Simulation summary

Calculations on LaCuS2 (P21/c) with r2SCAN meta-GGA yield a single-axis rms displacement u_rms (La, 0 K) of 0.036 angstrom, a single-axis rms displacement u_rms (Cu, 0 K) of 0.055 angstrom and a single-axis rms displacement u_rms (S, 0 K) of 0.051 angstrom.
Calculations on electrons in the conduction band of Sr3Se2S (P-3m1) with r²SCAN+SOC yield a Seebeck coefficient S at T = 300 K and doping concentration 1e+18 cm⁻³ of -493 μV/K, a Seebeck coefficient S at T = 300 K and doping concentration 1e+19 cm⁻³ of -298 μV/K, a Seebeck coefficient S at T = 300 K and doping concentration 1e+20 cm⁻³ of -123 μV/K and a Seebeck coefficient S at T = 300 K and doping concentration 1e+21 cm⁻³ of -31 μV/K.
With PBEsol+U, we obtain for pseudolyonsite (V2Cu3O8) a static relative permittivity of 11.2.
With r2SCAN meta-GGA, we obtain for the magnesium chromium sulfide MgCr5S8 (I-4m2) (300 K) a lattice thermal conductivity of 12 W/(m K), a lattice contribution to thermal conductivity in the isotopically pure limit of 12 W/(m K), a lattice thermal conductivity κL for 100 nm grains of 5.8 W/(m K), a lattice thermal diffusivity of 6.0 mm²/s, a volumetric specific heat at constant volume of 1.97 MJ/(m³ K) and a heat-capacity-weighted mean anharmonic linewidth relative to frequency (%) of 0.62.